[DFT-r2SCAN] barium bismuth oxide (Ba10Bi4O3) (space group I4/mmm, tetragonal): V/N = 34.5 Å³/atom